Computed values

Within DD-RSH-CAM, Y on Al's site in Al4Sb3As (P-43m) (an ordered alloy) is found to have a distance from the Y atom to its nearest neighbour, As (charge 0) of 2.76 Å and a displacement of the Y atom from the lattice site (charge 0) of 0.23 Å.